(XeF2)(IF5) (I4/m): theory against experiment

### Density
| source | value | notes |
|---|---|---|
| r2SCAN+rVV10 | 4.38 g/cm³ | calculated |
| lab | 4.05 g/cm³ | single crystal, X-ray density, X-ray diffraction |